Crystal	Symmetry	Case	Theory	Remark	Substitutional energy [eV]
HgZn3Te4	Pmn2_1, No. 31	Ga on the Hg site (GaHg), sublattice concentration 1/4	vdW-DF3-opt2	doubtful: it includes the strain energy of another functional's geometry	0.2
Mg3Ta6O11	P-3m1, No. 164	Se on the O site (SeO) (next to 4 Ta), sublattice concentration 1/22	SevenNet-l3i5 (machine-learned potential)	-	5.5